Formula; Space group; Theory; Density [g cm⁻³]; Fermi-level density of states [per eV per atom]
Zr2IrPtGeAs; P21/m; r²SCAN+D4; 11.84; 0.104